{"compound": "ErFe2Si2", "space_group": "I4/mmm", "system": "+1% biaxial strain in the (001) plane", "method": "WC", "spin polarisation of the electronic states near the Fermi level [%]": -83.55, "largest on-site spin moment [μB]": 2.565}